compound; case; theory; remark; (+1/0) charge transition level above the a-InGaZnO4 VBM [eV]
O_i near the a-SiO2/a-InGaZnO4 interface; 4.7 Å into the amorphous InGaZnO4 from interface 1, bonded to 1 Ga + 1 In + 1 O at charge +2, bonded to 2 Ga + 2 In at charge -2; r²SCAN; "one site in one model; a metastable level in HSE06; the glass itself may hold the carrier; the defect moves or rebonds away from this site; its depth differs with its charge; the same calculation in HSE06 missed its lab check"; 0.07